Task: estimate the r2SCAN+rVV10 result for a free-standing (001) slab of tetragonal (P42/nmc) ZrO2 with 2 cation layers (bare slab, Miller indices for a 3.6 × 3.6 × 5.2 Å cell) (remark: not checked against measurements).
Answer: mean cation Bader charge in cation layer 1 (counted from the surface, mean of both faces) 2.60 e

Q: What does r2SCAN+rVV10 give for a free-standing (011) film of 8 cation layers cut from polar orthorhombic (Pca21) HfO2 (polar axis c, at -3% biaxial strain, with 1 × (OH⁻ added on the positive face and H⁺ added on the negative face) per 35 Å² cell) (remark: not checked against measurements; it may have no barrier to the lower form; only metastable)?
A: The mean cation Bader charge in cation layer 1 (counted from the polarization's positive face) is 2.60 e, the mean cation Bader charge in cation layer 2 (counted from the polarization's positive face) is 2.62 e, the mean cation Bader charge in cation layer 3 (counted from the polarization's positive face) is 2.65 e, the mean cation Bader charge in cation layer 4 (counted from the polarization's positive face) is 2.64 e, the mean cation Bader charge in cation layer 5 (counted from the polarization's positive face) is 2.65 e and the mean cation Bader charge in cation layer 6 (counted from the polarization's positive face) is 2.65 e.

Task: estimate the r2SCAN+rVV10 result for an unsupported 8-cation-layer (011) slab cleaved from ferroelectric o-Hf0.5Zr0.5O2 (Pca21) (polar axis: c, cation order: alternating Hf/Zr planes, substitution: 2 Cl for one O, substitutions per face: 1 per 37 Å² cell, face labels: by as-cut polarization) (remark: not checked against measurements; the film left that phase as it relaxed, and what it became depends on the search).
Answer: mean cation Bader charge in cation layer 1 (counted from the polarization's positive face) 2.59 e, mean cation Bader charge in cation layer 2 (counted from the polarization's positive face) 2.66 e, mean cation Bader charge in cation layer 3 (counted from the polarization's positive face) 2.67 e, mean cation Bader charge in cation layer 4 (counted from the polarization's positive face) 2.68 e, mean cation Bader charge in cation layer 5 (counted from the polarization's positive face) 2.68 e and mean cation Bader charge in cation layer 6 (counted from the polarization's positive face) 2.68 e